Computed values

Task: estimate the DFT-r2SCAN result for Ag4H3F in I4/mmm (remark: without LO-TO splitting).
Answer: maximum zone-center phonon frequency (no LO-TO splitting) 1786 cm⁻¹

Task: estimate the DFT-HSE06 result for PbSi3C3Sn in Pm (+2% biaxial strain in the (001) plane).
Answer: electronic density of states near the Fermi level (within about 0.2 eV) 0.232 states/eV per atom, energy relative to the unstrained structure 9.412 meV/atom and mean biaxial stress (tension positive) 4.809 GPa

Task: estimate the DFT-HSE06 result for orthorhombic BiPd3 in Pmmn.
Answer: computed VBM–CBM gap 0.0 eV

Task: estimate the HSE12s result for monoclinic SnGe3C2 in Cm (at 2 gigapascals).
Answer: cell volume per atom 16 Å3/atom